Formula, Case, Method, Remark, Result
the reaction CH3CHNCH3* → CH3CNCH3* + H* on Al/Cu-terminated θ-CuAl2(101), -, harmonic transition-state theory on rev-vdW-DF2, this method missed its lab check on barriers, "log10 of the forward rate constant in s⁻¹ (200 °C) 5.9; log10 of the forward rate constant in s⁻¹ (300 °C) 7.3; log10 of the forward rate constant in s⁻¹ (400 °C) 8.3; log10 of the backward rate constant in s⁻¹ (300 °C, per site at unit coverages) 6.8; log10 of the reaction probability per collision from the gas (300 °C) -0.2"
HCOOH* → HCO* + OH* on CO-precovered Ir(111) (3.9 CO/nm²), A = 1.03 nm², harmonic transition-state theory on RPBE//rev-vdW-DF2, "the reactant is unbound in this method, so this means little", log10 of the forward rate constant in s⁻¹ (200 °C) 3.9; log10 of the forward rate constant in s⁻¹ (300 °C) 5.3; log10 of the forward rate constant in s⁻¹ (400 °C) 6.3
CH3CHCHC* → CH2CHCHC* + H* on Si-terminated HfSi(210) (b < c < a), -, harmonic transition-state theory on r2SCAN+rVV10//rev-vdW-DF2, the same calculation in rev-vdW-DF2 missed its lab check on barriers, "log10 of the forward rate constant in s⁻¹ (200 °C) 3.7; log10 of the forward rate constant in s⁻¹ (300 °C) 5.2; log10 of the forward rate constant in s⁻¹ (400 °C) 6.3; log10 of the backward rate constant in s⁻¹ (300 °C, per site at unit coverages) 7.7"
reaction Rh(hfac)(CO)2* → Rh(CO)2* + hfac* on Rh(111) precovered with 7.6 H per nm², "1.57 nm² cell, hfac: hexafluoroacetylacetonate", harmonic transition-state theory on optB88-vdW//rev-vdW-DF2, "the same calculation in rev-vdW-DF2 missed its lab check on clean surfaces' barriers; the barrier may be too high, as the path starts above the reactants' lowest state; may be too fast, as any rise to the separated fragments isn't counted", "log10 of the forward rate constant in s⁻¹ (200 °C) 4.3; log10 of the forward rate constant in s⁻¹ (300 °C) 6.0; log10 of the forward rate constant in s⁻¹ (400 °C) 7.1; log10 of the reaction probability per collision from the gas (300 °C, if the layer doesn't block it) 0.0"
the reaction TaI5* → TaI4* + I* on Si-terminated TaSi2(10-12) precovered with 6.5 CH3 per nm², 1.53 nm² cell, harmonic transition-state theory on rev-vdW-DF2, "this method missed its lab check on clean surfaces' barriers; the surface itself rearranges; an adsorbed state may be short-lived; may be too fast, as any rise to the separated fragments isn't counted", log10 of the forward rate constant in s⁻¹ (200 °C) 9.6; log10 of the forward rate constant in s⁻¹ (300 °C) 10.1; log10 of the forward rate constant in s⁻¹ (400 °C) 10.5
the reaction CH3OH* → CH3O* + H* on Ru(0001) precovered with 5.9 C2H5 per nm², 1.02 nm² cell, harmonic transition-state theory on optB88-vdW//rev-vdW-DF2, the same calculation in rev-vdW-DF2 missed its lab check on clean surfaces' barriers, "log10 of the forward rate constant in s⁻¹ (200 °C) 4.2; log10 of the forward rate constant in s⁻¹ (300 °C) 5.5; log10 of the forward rate constant in s⁻¹ (400 °C) 6.4; log10 of the backward rate constant in s⁻¹ (300 °C, per site at unit coverages) 3.9; log10 of the reaction probability per collision from the gas (300 °C, if the layer doesn't block it) -6.8"
the reaction Ni(CH3)Cl* + H* → NiCl* + CH4* on Ni(111), -, harmonic transition-state theory on rev-vdW-DF2, "this method missed its lab check on barriers; the saddle is only one stage's, and another may be higher; DFT didn't follow the whole path", "log10 of the forward rate constant in s⁻¹ (200 °C, per site at unit coverages) 7.2; log10 of the forward rate constant in s⁻¹ (300 °C, per site at unit coverages) 8.4; log10 of the forward rate constant in s⁻¹ (400 °C, per site at unit coverages) 9.2; log10 of the backward rate constant in s⁻¹ (300 °C, per site at unit coverages) 8.9"
the reaction Al(N(CH3)2)2Cl* → Al(N(CH3)2)2* + Cl* on Al-terminated NiAl(100), -, harmonic transition-state theory on RPBE//rev-vdW-DF2, -, "log10 of the forward rate constant in s⁻¹ (200 °C) 9.9; log10 of the forward rate constant in s⁻¹ (300 °C) 10.7; log10 of the forward rate constant in s⁻¹ (400 °C) 11.3; log10 of the backward rate constant in s⁻¹ (300 °C, per site at unit coverages) 11.3; log10 of the reaction probability per collision from the gas (300 °C) 0.0"
decomposition of adsorbed Si2Cl6 to adsorbed SiCl2SiCl3 and adsorbed Cl on silicon-terminated Mo3Si(110) with 8.9 preadsorbed silicon atoms per square nanometer, A = 1.35 nm², harmonic transition-state theory on optB88-vdW//rev-vdW-DF2, "the same calculation in rev-vdW-DF2 missed its lab check on clean surfaces' barriers; the saddle is mainly another motion than the bond's breaking; may be too fast, as any rise to the separated fragments isn't counted", log10 of the forward rate constant in s⁻¹ (200 °C) 6.4; log10 of the forward rate constant in s⁻¹ (300 °C) 7.4; log10 of the forward rate constant in s⁻¹ (400 °C) 8.1; log10 of the reaction probability per collision from the gas (300 °C) -3.2
reaction Zr(N(CH3)2)(Cp)* → Zr(N(CH3)2)* + (Cp)* on Al-terminated D023-ZrAl3(110), -, harmonic transition-state theory on optB88-vdW//rev-vdW-DF2, the same calculation in rev-vdW-DF2 missed its lab check on barriers, "log10 of the forward rate constant in s⁻¹ (200 °C) -8.4; log10 of the forward rate constant in s⁻¹ (300 °C) -4.4; log10 of the forward rate constant in s⁻¹ (400 °C) -1.5; log10 of the backward rate constant in s⁻¹ (300 °C, per site at unit coverages) 8.0"
the reaction NiCp(NO)* + H* → Ni(NO)* + CpH* on Ni-terminated δ-Ni2Si(100) (axes b < a < c) precovered with 7.6 H per nm², 1.05 nm² cell, harmonic transition-state theory on optB88-vdW//rev-vdW-DF2, "the same calculation in rev-vdW-DF2 missed its lab check on clean surfaces' barriers; the layer rearranges into a higher form than its reference, and a lower one may exist; the surface itself rearranges; the barrier may be too low, as DFT didn't follow the whole path; DFT didn't follow the whole path; may be too fast, as any rise to the separated fragments isn't counted", "log10 of the forward rate constant in s⁻¹ (200 °C, per site at unit coverages) 3.4; log10 of the forward rate constant in s⁻¹ (300 °C, per site at unit coverages) 5.0; log10 of the forward rate constant in s⁻¹ (400 °C, per site at unit coverages) 6.1"
the reaction Si3H8* → SiH3SiH2SiH2* + H* on Si-terminated tetragonal WSi2(112) precovered with 9.6 CO per nm², 1.24 nm² cell, harmonic transition-state theory on r2SCAN+rVV10//rev-vdW-DF2, "the same calculation in rev-vdW-DF2 missed its lab check on clean surfaces' barriers; the surface itself rearranges; the layer rearranges into a lower form than its reference; the layer has a lower arrangement that the search missed; counts from the reactant's rearranged layer; the top may be too high, as its layer is in a higher form than the reactant's; the search may have missed a lower arrangement of the layer; may include a further rebuilding of the surface; the layer is metastable; only an estimate, as no saddle converged", log10 of the forward rate constant in s⁻¹ (200 °C) -4.7; log10 of the forward rate constant in s⁻¹ (300 °C) -1.7; log10 of the forward rate constant in s⁻¹ (400 °C) 0.4
reaction Si2Cl6* → 2 SiCl3* on Si-terminated PtSi(011) (axes b < a < c) precovered with 17.7 Pt per nm², A = 1.58 nm², harmonic transition-state theory on r2SCAN+rVV10//rev-vdW-DF2, "the same calculation in rev-vdW-DF2 missed its lab check on clean surfaces' barriers; a lower path, on which other bonds change too, may exist; only an estimate, as no saddle converged; may be too fast, as any rise to the separated fragments isn't counted", log10 of the forward rate constant in s⁻¹ (200 °C) 6.1; log10 of the forward rate constant in s⁻¹ (300 °C) 7.4; log10 of the forward rate constant in s⁻¹ (400 °C) 8.2; log10 of the reaction probability per collision from the gas (300 °C) -1.1
Si2H6* → 2 SiH3* on Si/Ti-terminated Ti5Si3(0001), -, harmonic transition-state theory on optB88-vdW//rev-vdW-DF2, "the same calculation in rev-vdW-DF2 missed its lab check on barriers; the program warned about an electronic state; it probably has a faster way to split; no saddle, as the path falls straight to the products", "log10 of the forward rate constant in s⁻¹ (200 °C) 10.9; log10 of the forward rate constant in s⁻¹ (300 °C) 10.9; log10 of the forward rate constant in s⁻¹ (400 °C) 11.0; log10 of the backward rate constant in s⁻¹ (300 °C, per site at unit coverages) -2.4; log10 of the reaction probability per collision from the gas (300 °C) 0.0"
HCOOH* → HCO* + OH* over Mo(321) precovered with acetylacetonate at 1.8 nm⁻², "1.67 nm² cell, acac: acetylacetonate", harmonic transition-state theory on optB88-vdW//rev-vdW-DF2, the same calculation in rev-vdW-DF2 missed its lab check on clean surfaces' barriers; the layer has a lower arrangement that the search missed, "log10 of the forward rate constant in s⁻¹ (200 °C) 10.4; log10 of the forward rate constant in s⁻¹ (300 °C) 10.8; log10 of the forward rate constant in s⁻¹ (400 °C) 11.1; log10 of the backward rate constant in s⁻¹ (300 °C, per site at unit coverages) -5.9"
Zn(acac)* → Zn* + acac* on the Pt(111) surface, acac: acetylacetonate, harmonic transition-state theory on RPBE//rev-vdW-DF2, -, "log10 of the forward rate constant in s⁻¹ (200 °C) 1.1; log10 of the forward rate constant in s⁻¹ (300 °C) 3.1; log10 of the forward rate constant in s⁻¹ (400 °C) 4.5; log10 of the backward rate constant in s⁻¹ (300 °C, per site at unit coverages) 13.1"
fragmentation of adsorbed SiH3N(CH3)2 into adsorbed SiH2N(CH3)2 and one hydrogen adatom on the Si-terminated (111) face of C54 TiSi2 precovered with bromine at an areal density of 8.8 atoms/nm², A = 1.36 nm², harmonic transition-state theory on RPBE//rev-vdW-DF2, "the surface itself rearranges; an adsorbed state may be short-lived; it may split as it lands; the layer has a lower arrangement that the search missed; the search may have missed a lower arrangement of the layer; may include a further rebuilding of the surface; the layer is metastable; may be too fast, as any rise to the separated fragments isn't counted; the reactant is unbound in this method, so this means little", log10 of the forward rate constant in s⁻¹ (200 °C) -7.1; log10 of the forward rate constant in s⁻¹ (300 °C) -3.8; log10 of the forward rate constant in s⁻¹ (400 °C) -1.5
cleavage of SiHCl3* into SiHCl2* and Cl* on CsCl-structured RuSi(110) with Ru/Si termination and 14.4 preadsorbed Si per nm², A = 0.97 nm², harmonic transition-state theory on rev-vdW-DF2, this method missed its lab check on clean surfaces' barriers; the surface itself rearranges, "log10 of the forward rate constant in s⁻¹ (200 °C) 4.6; log10 of the forward rate constant in s⁻¹ (300 °C) 5.9; log10 of the forward rate constant in s⁻¹ (400 °C) 6.9; log10 of the backward rate constant in s⁻¹ (300 °C, per site at unit coverages) 1.3; log10 of the reaction probability per collision from the gas (300 °C) -6.8"
SiH3Cl* → SiH3* + Cl* on NiSi(111) (Ni/Si-terminated) with 1.9 nm⁻² of preadsorbed acetylacetonate, "1.54 nm² cell, acac: acetylacetonate", harmonic transition-state theory on rev-vdW-DF2, this method missed its lab check on clean surfaces' barriers; getting through the layer probably has a higher barrier, "log10 of the forward rate constant in s⁻¹ (200 °C) 10.0; log10 of the forward rate constant in s⁻¹ (300 °C) 10.2; log10 of the forward rate constant in s⁻¹ (400 °C) 10.3; log10 of the backward rate constant in s⁻¹ (300 °C, per site at unit coverages) 1.0; log10 of the reaction probability per collision from the gas (300 °C, if the layer doesn't block it) -1.7"
reaction TiBr4* → TiBr3* + Br* on Al-terminated γ-TiAl(110) precovered with 3.7 CH3CH(CH2)CH3 per nm², A = 1.37 nm², harmonic transition-state theory on rev-vdW-DF2, "this method missed its lab check on clean surfaces' barriers; the surface itself rearranges; the program warned about an electronic state; an adsorbed state may be short-lived; the layer rearranges into a higher form than its reference, and a lower one may exist; may include a further rebuilding of the surface; getting through the layer probably has a higher barrier; no saddle, as the path falls straight to the products; may be too fast, as any rise to the separated fragments isn't counted", log10 of the forward rate constant in s⁻¹ (200 °C) 11.0; log10 of the forward rate constant in s⁻¹ (300 °C) 11.1; log10 of the forward rate constant in s⁻¹ (400 °C) 11.1
"ScBr2* dissociation into ScBr* + Br* on ScSi(010) (Sc/Si termination, c < a < b setting)", -, harmonic transition-state theory on optB88-vdW//rev-vdW-DF2, the same calculation in rev-vdW-DF2 missed its lab check on barriers, "log10 of the forward rate constant in s⁻¹ (200 °C) 0.5; log10 of the forward rate constant in s⁻¹ (300 °C) 2.6; log10 of the forward rate constant in s⁻¹ (400 °C) 4.1; log10 of the backward rate constant in s⁻¹ (300 °C, per site at unit coverages) 8.8"
reaction Al(N(CH3)2)2I* → Al(N(CH3)2)I* + N(CH3)2* on Al/Cu-terminated η2-CuAl(001) (axes b < c < a), -, harmonic transition-state theory on optB88-vdW//rev-vdW-DF2, "the same calculation in rev-vdW-DF2 missed its lab check on barriers; the barrier may be too low, as DFT didn't follow the whole path", "log10 of the forward rate constant in s⁻¹ (200 °C) 2.1; log10 of the forward rate constant in s⁻¹ (300 °C) 4.2; log10 of the forward rate constant in s⁻¹ (400 °C) 5.6; log10 of the backward rate constant in s⁻¹ (300 °C, per site at unit coverages) 6.1; log10 of the reaction probability per collision from the gas (300 °C) 0.0"
surface reaction SiH3N(CH3)2_ad → SiH2N(CH3)2_ad + H_ad on Si-terminated MoSi2(112) (tetragonal phase) in the presence of 19.4 coadsorbed Mo per nm², A = 1.24 nm², harmonic transition-state theory on RPBE//rev-vdW-DF2, "the surface itself rearranges; the layer rearranges into a lower form than its reference; an adsorbed state may be short-lived; it may split as it lands; the barrier may be far too high, as the top wasn't joined to the reactant; no saddle, as the path falls straight to the products; may be too fast, as any rise to the separated fragments isn't counted; further bonds break past the saddle", log10 of the forward rate constant in s⁻¹ (200 °C) 6.6; log10 of the forward rate constant in s⁻¹ (300 °C) 7.8; log10 of the forward rate constant in s⁻¹ (400 °C) 8.6
reaction Al(iPr-amd)* → Al* + iPr-amd* on Al-terminated Ni2Al3(10-11), "iPr-amd: N,N'-diisopropylacetamidinate", harmonic transition-state theory on rev-vdW-DF2, this method missed its lab check on barriers; DFT didn't follow the whole path, "log10 of the forward rate constant in s⁻¹ (200 °C) 4.4; log10 of the forward rate constant in s⁻¹ (300 °C) 6.1; log10 of the forward rate constant in s⁻¹ (400 °C) 7.2; log10 of the backward rate constant in s⁻¹ (300 °C, per site at unit coverages) -0.1"
dissociation of adsorbed SiH3N(CH3)2 into SiH2N(CH3)2* and H* on Si-terminated CoSi2(111) bearing 3.6 CO per nm², A = 1.12 nm², harmonic transition-state theory on optB88-vdW//rev-vdW-DF2, "the same calculation in rev-vdW-DF2 missed its lab check on clean surfaces' barriers; may be too fast, as any rise to the separated fragments isn't counted", log10 of the forward rate constant in s⁻¹ (200 °C) 4.9; log10 of the forward rate constant in s⁻¹ (300 °C) 6.1; log10 of the forward rate constant in s⁻¹ (400 °C) 7.0
CH2NH2* fragmentation step giving CH2* + NH2* on a RuAl(110) slab with an Al/Ru mixed termination, -, harmonic transition-state theory on RPBE//rev-vdW-DF2, further bonds break past the saddle, "log10 of the forward rate constant in s⁻¹ (200 °C) 3.8; log10 of the forward rate constant in s⁻¹ (300 °C) 5.5; log10 of the forward rate constant in s⁻¹ (400 °C) 6.7; log10 of the backward rate constant in s⁻¹ (300 °C, per site at unit coverages) 2.7"
Si2Cl6* → 2 SiCl3* step on the Co/Si-terminated CoSi(100) surface at a precoverage of 2.6 CH2CHCH2 per nm², A = 1.17 nm², harmonic transition-state theory on rev-vdW-DF2, "this method missed its lab check on clean surfaces' barriers; it may split as it lands; may be too fast, as any rise to the separated fragments isn't counted", log10 of the forward rate constant in s⁻¹ (200 °C) -2.1; log10 of the forward rate constant in s⁻¹ (300 °C) 0.6; log10 of the forward rate constant in s⁻¹ (400 °C) 2.4
surface reaction WF6(ads) + AlH2(ads) → WF5(ads) + AlH2F(ads) on W(110), -, harmonic transition-state theory on r2SCAN+rVV10//rev-vdW-DF2, "the same calculation in rev-vdW-DF2 missed its lab check on barriers; an adsorbed state has a lower form, perhaps behind a barrier; the path may rise further; only an estimate, as no saddle converged", "log10 of the forward rate constant in s⁻¹ (200 °C, per site at unit coverages) -2.6; log10 of the forward rate constant in s⁻¹ (300 °C, per site at unit coverages) 0.0; log10 of the forward rate constant in s⁻¹ (400 °C, per site at unit coverages) 1.9"
the reaction HfCp(NH)Cl3* → Hf(HCl)CpNCl2* on Hf/N-terminated HfN(100), -, harmonic transition-state theory on r2SCAN+rVV10//rev-vdW-DF2, "the same calculation in rev-vdW-DF2 missed its lab check on barriers; probably too high; no saddle, and the path may rise further", log10 of the forward rate constant in s⁻¹ (200 °C) -19.2; log10 of the forward rate constant in s⁻¹ (300 °C) -13.2; log10 of the forward rate constant in s⁻¹ (400 °C) -9.0
elementary step H2O* → H* + OH* on an Si-terminated MnP-type RhSi(011) slab (lattice setting b < a < c) carrying 12.6 preadsorbed Si per nm², A = 1.58 nm², harmonic transition-state theory on r2SCAN+rVV10//rev-vdW-DF2, "the same calculation in rev-vdW-DF2 missed its lab check on clean surfaces' barriers; the surface itself rearranges; the layer rearranges into a higher form than its reference, and a lower one may exist; the search may have missed a lower arrangement of the layer", "log10 of the forward rate constant in s⁻¹ (200 °C) 12.4; log10 of the forward rate constant in s⁻¹ (300 °C) 12.4; log10 of the forward rate constant in s⁻¹ (400 °C) 12.5; log10 of the backward rate constant in s⁻¹ (300 °C, per site at unit coverages) 1.4; log10 of the reaction probability per collision from the gas (300 °C) 0.0"